Rb4NaCe3Se8 [R-3m] by r2SCAN+rVV10 => band centre from the Fermi level (filled shells, Se 4p) -1.91 eV
Ac2BrF5 [Immm] by r2SCAN => mean Bader basin volume (Ac) 21.4 Å³, mean Bader basin volume (Br) 39.4 Å³, mean Bader basin volume (F) 15.6 Å³
Ti2V3Co [R-3m] by r2SCAN => mean Bader basin volume (Ti) 11.3 Å³, mean Bader basin volume (V) 14.4 Å³, mean Bader basin volume (Co) 18.3 Å³
B2 LiHg by r2SCAN => reflectance (450 nm) 78 %, reflectance (550 nm) 73 %, reflectance (633 nm) 73 %, reflectance (650 nm) 73 %